Calculated properties

r²SCAN run on LaNi2Sn (space group Pnma) finished: N(E_F) including spin-orbit coupling = 0.38 per eV per atom
r²SCAN+U run on FeO6SnSr2 (space group P4/mmm) finished: N(E_F) including spin-orbit coupling = 0.14 per eV per atom
r²SCAN+rVV10 run on Bi2CaSb (space group P4/mmm) finished: N(E_F) including spin-orbit coupling = 0.44 per eV per atom
r²SCAN run on Ir2Sn3Y3 (space group Cmcm) finished: N(E_F) including spin-orbit coupling = 0.49 per eV per atom